Simulation summary

| Compound | Symmetry | System | Theory | Lowest optical phonon at the zone centre (negative if imaginary) [cm⁻¹] |
|---|---|---|---|---|
| Pb3SnO6 | R-3, rhombohedral | external pressure of 3 GPa | PET-OMat-S (machine-learned potential) | 58.44 |
| Nb5Mo | Cmmm, orthorhombic | [010] axis strained by -3.6%, remaining dimensions unchanged | r2SCAN | 128.3 |